First-principles data

Mg₅OS₄ (space group I4̄m2) | r²SCAN | density 2.25 g/cm3 | formation energy with respect to competing phases 116 meV per atom | cohesion energy 4.14 eV per atom
W₆Fe₆C (space group Fd3̄m) | r²SCAN | density 14.40 g/cm3 | formation energy with respect to competing phases 76 meV per atom | cohesion energy 6.37 eV per atom | DOS at the Fermi level 0.59 per eV per atom
LiV2F7 (space group C2/c) | r²SCAN | density 3.59 g/cm3 | formation energy with respect to competing phases 4 meV per atom | cohesion energy 4.96 eV per atom
Ag₂HgSiTe₃Se (space group Cm) | r2SCAN+rVV10 | density 6.42 g/cm3 | formation energy with respect to competing phases 45 meV per atom | cohesion energy 2.91 eV per atom
Ag2FeGeSe4 (space group Pmn21) | r²SCAN | density 5.53 g/cm3 | formation energy with respect to competing phases 19 meV per atom | cohesion energy 3.32 eV per atom
TaSbO4 (space group P-1) | r²SCAN | density 7.33 g/cm3 | formation energy with respect to competing phases 46 meV per atom | cohesion energy 5.99 eV per atom [experiment: TaSbO4 (stibiotantalite, Pna21): density = 7.46 g/cm³]
Ba₃(CO₃)Cl₄ (space group Pnma) | r²SCAN | density 4.07 g/cm3 | formation energy with respect to competing phases -8 meV per atom | cohesion energy 5.23 eV per atom
Hf4PdC3 (space group P63/mmc) | r2SCAN+rVV10 | density 12.73 g/cm3 | formation energy with respect to competing phases 52 meV per atom | cohesion energy 7.77 eV per atom | DOS at the Fermi level 0.37 per eV per atom
Sc₃AsTe₂ (space group C2/m) | vdW-DF3-opt2 | density 5.51 g/cm3 | formation energy with respect to competing phases 38 meV per atom | DOS at the Fermi level 0.59 per eV per atom
antiperovskite Sr3PbO (space group Pm-3m) | r²SCAN | density 5.85 g/cm3 | formation energy with respect to competing phases -46 meV per atom | cohesion energy 3.88 eV per atom
YInSe3 (space group R3m) | r2SCAN+rVV10 | density 5.11 g/cm3 | formation energy with respect to competing phases 25 meV per atom | cohesion energy 4.42 eV per atom
Ni3AlO6 (space group P-3m1) | r²SCAN | density 5.07 g/cm3 | cohesion energy 5.04 eV per atom | DOS at the Fermi level 0.19 per eV per atom
TiIrSi (space group Pnma) | r²SCAN | density 10.27 g/cm3 | formation energy with respect to competing phases -134 meV per atom | cohesion energy 6.56 eV per atom | DOS at the Fermi level 0.75 per eV per atom
Sc6Ni16Si7 (space group Fm-3m) | r²SCAN | density 6.38 g/cm3 | formation energy with respect to competing phases -51 meV per atom | cohesion energy 5.29 eV per atom | DOS at the Fermi level 0.66 per eV per atom
MgHgSi₂P₄ (space group I4̄) | r²SCAN | density 4.01 g/cm3 | formation energy with respect to competing phases -5 meV per atom | cohesion energy 3.46 eV per atom
PrNdTe (space group I4/mmm) | r2SCAN+rVV10 | density 7.54 g/cm3 | formation energy with respect to competing phases -26 meV per atom | DOS at the Fermi level 0.77 per eV per atom